Computed values

aqueous cleavage of the Si-O bond of Si((CH2)3NH2)(OH)2-OSiH3 (a cluster model of a low-k film or a silane's monolayer) by acid hydrolysis with H3O⁺, microsolvated by 3 extra waters, 1 mol/L etchant, associative route / LC-ωPBE-D3(BJ)/SMD//B3LYP-D4 (remark: this method missed its lab check) / complexation free energy at 25 °C (reactant complex minus separated reactants): -28.5 kJ/mol / ΔG for forming the first intermediate, an adduct, from the separate reactants at 25 °C: 22.6 kJ/mol / ΔG(separated reactants → adduct Int2) at 25 °C: 61.2 kJ/mol / Gibbs energy ΔG of the post-reactive complex relative to the reactants at infinite separation (25 °C): -10.6 kJ/mol
transition state for the gas-phase protolysis reaction ReF$_{6}$ + HCl → ReClF$_{5}$ + HF, on the S = 1/2 spin surface / ωB97X-D3(BJ) / d(Re–F) of the breaking bond: 2.03 Å / order of the breaking rhenium-fluorine bond from Mayer analysis: 0.63 / d(H–Cl) of the breaking bond: 1.42 Å / order of the breaking hydrogen-chlorine bond from Mayer analysis: 0.67 / forming Re–Cl bond length: 2.58 Å / Mayer bond order (MBO) of the Re–Cl bond being formed: 0.60
hydroxylated α-cristobalite SiO$_{2}$(101) (single silanols, 4.9 OH/nm²), surface O atom (bonded to Si, and to Mn of the adsorbate; 0.2 Å below the adsorbate-free surface's top heavy atom) beside the adsorbed product of the step O-H* + Mn(MeCp)(CO)3 → O-Mn(CO)3* + MeCpH, surface concentration Γ = 0.61 nm⁻² / r²SCAN on r²SCAN+rVV10 geometries (remark: the product may have lower forms) / ground-state Bader charge of O: -1.42 e / QTAIM charge of O in the presence of the core hole, including the hole's charge: -0.83 e
4H-CSi (P6$_{3}$mc, No. 186), As at an interstitial site (As$_{\mathrm{i}}$), 4H, q = +5, n$_{def}$ = 1×10²⁰ cm⁻³, without phonon-carrier scattering, isotropic average / PBEsol (partly with r²SCAN force constants) + T-matrix and Boltzmann transport (remark: the same calculation in r2SCAN missed its lab check on dopants that give free carriers; the defect's scattering is probably a little low; from a small supercell, whose images affect the defect strongly) / κ$_{lat}$ at room temperature with boundary scattering (L = 20 nm): 19.2 W m-1 K-1 / κ$_{lat}$ at room temperature with boundary scattering (L = 100 nm): 36.0 W m-1 K-1 / κ$_{lat}$ at room temperature with boundary scattering (L = 1000 nm): 68.6 W m-1 K-1
fluorinated anatase TiO$_{2}$(101) (5.2 nm⁻² terminal F, 5.2 nm⁻² bridging F) after O→F exchange of 3.4 O nm⁻², 2 F per O, surface area of 1.16 nm² per cell / r²SCAN+rVV10 (remark: a rebuilt layer, which a real surface needn't reach) / pre-modification mean Bader charge, lifted surface Ti bonded to 2 added F: 2.42 e / mean Bader charge after the modification, lifted surface Ti bonded to 2 F of the added atoms: 2.48 e / mean length of the intact back bonds to F before the modification (lifted surface Ti bonded to 2 F of the added atoms): 1.991 Å / mean length of the intact back bonds to F after the modification (lifted surface Ti bonded to 2 F of the added atoms): 2.061 Å
amorphous In-Ga-Zn oxide (In:Ga:Zn = 1:4:1), O atom (bonded to 2 In, 1 Ga and 1 Zn at 1.85 to 2.34 Å), defect-free, quenched sample 5 / DFT (r2SCAN) (remark: such values missed their lab check; a learned potential made the glass) / ¹⁷O quadrupolar coupling constant C_Q: 3.62 MHz / asymmetry parameter η of the electric field gradient tensor: 0.89
gas-phase ligand exchange Mo(CH2CHCH2)Cp(CO)2 + Al(C2H5)3 → Mo(C2H5)Cp(CO)2 + Al(CH2CHCH2)(C2H5)2 / ωB97M-V//ωB97X-D3(BJ) / Eckart tunnelling correction κ for the highest-energy TS at 100 °C: 1 / Eckart tunnelling correction κ for the highest-energy TS at 200 °C: 1 / Eckart tunnelling correction κ for the highest-energy TS at 300 °C: 1 / Eckart tunnelling correction κ for the highest-energy TS at 400 °C: 1
NiSi(010) (clean surface, Pnma indexing, b = shortest axis), surface Ni atom (bonded to 5 Si, and to Cl and Nb of the adsorbate; 0.3 Å above the adsorbate-free surface's top heavy atom) beside reacted NbCl5 (split into Cl3Nb (on Ni and Si), Cl (on Si) and Cl (on Ni and Si)), surface concentration Γ = 0.89 nm⁻² / PBEsol ΔSCF on r²SCAN+rVV10 geometries (remark: its lab check passed, but had no case like this; the thin slab distorts; the surface is metastable, as it has a lower form; its calibration, in a metal, may not carry over; other products may be lower) / Ni 2p3/2 core-level binding energy (CLBE, Fermi-level reference, aligned to one measured peak): 852.79 eV
clean (110) surface of GaP, etch step CH3Cl(g) → CH3 (on 1 P) + Cl (on 1 Ga) (CH3Cl breaking its C-Cl bond), surface area of 1.25 nm² per cell / ωB97M-V//r²SCAN+rVV10 (remark: not checked against measurements) / intrinsic barrier from the adsorbed state: 0.94 eV / energy of the transition state relative to the isolated reactants: 0.33 eV / activation energy of the reverse reaction: 2.13 eV / overall activation energy, taken as the largest climb from any state to a later one: 0.94 eV
CH$_{2}$/Ir(111) (methylcyclopentadienyl precoverage 1.9 nm⁻²), in-plane cell area 1.61 nm² / RPBE//rev-vdW-DF2 (remark: the same calculation in rev-vdW-DF2 missed its lab check on clean surfaces; an adsorbed state may be short-lived) / formation energy (reference species: CH$_{4}$(g), H$_{2}$(g)): 1.30 eV
β-Ga$_{2}$O$_{3}$ (C2/m, No. 12), Ag dopant on a Ga site (Ag$_{\mathrm{Ga}}$), charge -1, spin 1/2, on the Ga site with 6 O at a mean 2.00 Å, about C1 symmetry, nucleus: Ga with 6 O at 1.90 to 2.09 Å, 3.08 Å from the atom with the most spin / DD-PBE0 on HSE06 geometries / C$_{Q}$(⁶⁹Ga): 8.09 MHz / integrated spin magnetization in the atom's Voronoi volume: -0.001 electrons
wurtzite ZnO(10$\bar{1}$0) with a hydroxylated surface: terminal OH 3.0 nm⁻², bridging OH 3.0 nm⁻², H$_{2}$O 3.0 nm⁻², reaction O-H* + SiCl4 → O-SiCl3* + HCl (first ligand exchange), A = 1.34 nm² per surface cell / rev-vdW-DF2//r²SCAN+rVV10 (remark: not checked against measurements; a surface atom is also pulled from its site) / reaction energy ΔE, separated reactants → separated products: 0.58 eV / energy required to desorb the gaseous product: 0.50 eV
a regular Al-O bond near the interface of Al2O3 on Si(001), 1.8 Å into the amorphous Al2O3 from interface 1, the upper (001) face of Si against Al2O3, total charge 0, reaction: Al-O + H2O → Al-OH + H-O / DFT (r2SCAN) (remark: one path at one site in one model; an end point may not be fully relaxed; more than one step, with one saddle converged; the path dips below its start; only H's modes are counted, with one too many at the saddle; not checked against measurements) / zero-point energy of the transition state minus that of the reactant state, with hydrogen: -0.025 eV / zero-point correction to the forward migration or reaction barrier for ²H: -0.017 eV / ZPE(transition state) − ZPE(final state) for hydrogen: 0.006 eV / zero-point vibrational energy correction to the reverse activation barrier, deuterium isotope: 0.005 eV / ZPE correction to ΔE$_{rxn}$ with ordinary hydrogen (protium): -0.031 eV / zero-point energy correction to the reaction energy, with deuterium: -0.022 eV
decomposition of surface-bound CH$_{2}$CHCH(CH$_{2}$)O to surface-bound CH$_{2}$CHCHCH$_{2}$ and oxygen adatom on Rh(100) / rev-vdW-DF2 / breaking C-O bond distance at the TS: 2.01 Å / rigid-slab imaginary frequency at the first-order saddle point, given as a positive number: 406 cm⁻¹ / q$_{Bader}$(ads) at the TS: -0.71 e / E$_{ZPE}$(TS) − E$_{ZPE}$(IS): -0.07 eV
a-In–Ga–Zn–O with cation ratio In:Ga:Zn = 1:3:2, O atom (of a hydroxyl; neighbours Zn at 1.96 Å (which has 5 O), Zn at 2.03 Å (4 O), In at 2.56 Å (4 O); H at 0.974 Å; 0.97 Å from the defect) at interstitial H (charge -1; as a hydroxyl; nearest metals Zn at 2.4 Å, Zn at 2.4 Å, Zn at 2.4 Å, Ga at 2.6 Å and In at 2.7 Å) / DFT (r2SCAN) (remark: such values missed their lab check; a learned potential made the glass; metals trap two of the electrons, and in HSE06 such forms are almost never as stable as charge +1; includes a lasting rearrangement of the glass) / ¹⁷O quadrupolar coupling constant C_Q: -6.31 MHz / asymmetry parameter η of the electric field gradient tensor: 0.64
amorphous In-Zn-O with In:Zn = 2:1, O atom (bonded to 2 In and 2 Zn at 1.98 to 2.23 Å), undefected host, quenched structure no. 6 / HSE06 on r²SCAN geometries (remark: such values missed their lab check; a learned potential made the glass) / ¹⁷O quadrupolar coupling constant C_Q: 1.50 MHz
HfO$_{2}$(001) (monoclinic, hydroxylated, bridging OH at 7.6 nm⁻²), surface O atom (bonded to H and 2 Hf; accepting an H bond from O; 0.2 Å below the adsorbate-free surface's top heavy atom) beside reacted HCl (split into Cl (on Hf) and H (on O)), surface concentration Γ = 0.95 nm⁻² / r²SCAN ΔSCF on r²SCAN+rVV10 geometries (remark: its lab check passed, but had no case like this; other products may be lower) / binding energy E$_{b}$ of the oxygen 1s level with respect to the vacuum level of the surface without adsorbates (calibrated to one measured line): 537.04 eV / E$_{B}$(O 1s) − E$_{B}$(substrate O 1s): 1.73 eV / O 1s initial-state shift vs. the substrate line: 0.77 eV / core-hole screening contribution to the O 1s BE shift relative to the substrate signal: 0.96 eV
free-standing GaSe monolayer with Si at the Se site / hybrid DFT (HSE06) (remark: such values missed their lab check) / (−1/0) thermodynamic transition level above the valence band edge: 2.04 eV / (−1/0) thermodynamic transition level below the conduction band edge: 0.81 eV / CTL (0/-1) w.r.t. vacuum: -4.27 eV / (−2/−1) thermodynamic transition level above the valence band edge: 2.91 eV / (−2/−1) thermodynamic transition level below the conduction band edge: -0.06 eV / CTL (-1/-2) w.r.t. vacuum: -3.40 eV
the (60-61) twin boundary in WC-type TaN / DFT-PBEsol (remark: not checked against measurements; a lower structure may exist) / γ$_{GB}$: 2.440 J/m^2
S transport along the (11$\bar{2}$1)/[1$\bar{1}$00] symmetric tilt grain boundary in hexagonal close-packed Ru / RPBE (remark: the same calculation in r2SCAN missed its lab check) / substitutional sulfur energy relative to the most stable sulfur state there: 0.00 eV / energy of substitutional S paired with an Ru-site vacancy, relative to the lowest-energy S state there: 1.17 eV / energy of the S interstitial/interstitialcy relative to the lowest-energy S configuration there: 1.92 eV
amorphous SiCN:H dielectric whose H atomic fraction is 21% (represented by Si$_{46}$N$_{32}$C$_{26}$H$_{28}$), reaction Si-N + HCl → Si-Cl + H-N of one molecule with one Si-N bond, one site selected as typical, initial bond length 1.73 Å, attacked Si linked to 2 N and 2 C, leaving-group N to 3 Si at 121° and 122° to the bond being broken / r²SCAN+rVV10 (remark: this method missed its lab check on reaction energies; the glass is a bond-switching model; this glass's gap and easiest reactions may be those of defects; the attacked bond doesn't fully break) / overall reaction energy from the free gas molecule and guest-free glass to the product (negative if downhill): 1.51 eV
transition state for N penetration into the Si-terminated ZrSi$_{2}$(021) surface, axes c < a < b, 1.6 N atoms/nm², between its most stable site on the surface and that up to 2.58 Å deep / rev-vdW-DF2 / d$_{min}$(N–Zr): 2.21 Å
RuO4 adsorbed on Ge(100)-(2×1), with one Cl on each dimer atom, coverage 0.78 per nm², reacted: 2 of its O on 1 Ge, 1 of its O on 2 Ge, inserted into a surface bond, and in the surface 2 Ge-Ge bonds opened / ωB97M-V//r²SCAN+rVV10 (remark: not checked against measurements; other products may be lower) / reactive adsorption energy E$_{ads}$ vs. gas-phase adsorbate (more negative = stronger binding): -3.85 eV
zinc-blende ZnS (F-43m), Ti on Zn's site / r²SCAN with HSE06 band edges (remark: less sure for a partly filled d or f shell; the host's gap may be too narrow; this method missed its lab check) / (+1/+2) thermodynamic transition level above the valence band edge: 0.95 eV / (+1/+2) thermodynamic transition level below the conduction band edge: 2.43 eV / (0/+1) thermodynamic transition level above the valence band edge: 1.95 eV / (0/+1) thermodynamic transition level below the conduction band edge: 1.43 eV
Hf(NEtMe)4 adsorbed on Si0.5Ge0.5(100), with OH on each dimer's Si and H on its Ge, on alternate sides of the row, molecular adsorption, coverage 0.41 nm⁻² / HSE06-D3//r²SCAN+rVV10 (remark: not checked against measurements; one random arrangement of the alloy; at best metastable, as a reacted form is lower in r2SCAN+rVV10) / adsorbate binding energy E$_{b}$ (more negative = stronger binding): -1.08 eV
AlAs(110), otherwise clean, reaction H* + H* → H2(g) (recombinative desorption) at two bonded surface atoms (Al-H and As-H), in-plane supercell area of 1.36 nm² / rev-vdW-DF2//r²SCAN+rVV10 (remark: not checked against measurements) / reaction energy to the separated products: 0.14 eV / energy change to the adsorbed products, before desorption: 0.06 eV / ΔE$_{des}$ (gaseous product): 0.08 eV
MoSi2 (I4/mmm), free-standing 1.17 nm thick (001) film, 9 atomic layers, both faces Si-terminated and cut 1.29 Å above the next Mo layer, with 9.7 N atoms/nm² adsorbed in an ordered layer on the top face, 300 K, current along [110] / DFT (r2SCAN) (remark: not checked against measurements) / ballistic conductance per unit width at E − E$_{F}$ = -0.2 eV: 4.84 G₀/nm / ballistic conductance per unit width at E − E$_{F}$ = -0.1 eV: 5.32 G₀/nm / ballistic conductance per unit width at E − E$_{F}$ = +0.1 eV: 6.92 G₀/nm / ballistic conductance per unit width at E − E$_{F}$ = +0.2 eV: 7.18 G₀/nm
an As vacancy near the interface of Al2O3 on cation-terminated In0.5Ga0.5As(001), 7.9 Å into the In0.5Ga0.5As from interface 1, the upper cation-terminated (001) face of In0.5Ga0.5As against Al2O3, at a site bonded to 2 Ga + 2 In / HISS (remark: one site in one model; not converged with the cell's size; the same calculation in HSE06 missed its lab check) / spacing of the (q/q−1) and (q+1/q) charge transition levels, U_eff = ε(q/q−1) − ε(q+1/q), at q = 0: -0.03 eV / spacing of the (q/q−1) and (q+1/q) charge transition levels, U_eff = ε(q/q−1) − ε(q+1/q), at q = -1: 0.46 eV
hydrogen interstitial defect in a-Sn-Zn-O, Sn/Zn = 2/1, -1 charge state, H–Zn and H–Sn bond lengths 1.75 and 1.85 Å, shortest H···O distance 2.45 Å / DFT (r2SCAN) (remark: a learned potential made the glass; this method's wavenumbers just missed their lab check) / largest harmonic wavenumber of the hydrogen vibrations: 1628 cm⁻¹ / Q$_{B}$(H): -0.44 e
clean silver (111) surface, ordered monolayer of the phosphonic acid C8H19O3P (R-PO(OH)2 → RPO3* + H2, R = octyl), molecules packed at 3.97 per nm², 2 to a cell / rev-vdW-DF2 (remark: this kind of calculation missed its lab check; such changes were mostly too negative) / work function difference (coated minus uncoated): 0.48 eV
Si2CN4 (Aea2), Li on C's site / DFT (r2SCAN) (remark: a lower state may be missing) / number of singly occupied orbitals in the -2 charge state: 1
amorphous In$_{2}$O$_{3}$, O atom (bonded to 3 In; to 4 In without the defect; 3.61 Å from the defect) at an O vacancy holding one H (charge +1; as H on metal; the missing O was bonded to 3 In; nearest metals In at 2.1 Å, In at 2.2 Å, In at 2.3 Å, In at 3.1 Å and In at 3.2 Å) / HSE06 on r²SCAN geometries (remark: such values missed their lab check; a learned potential made the glass) / ¹⁷O quadrupolar coupling constant C_Q: -3.43 MHz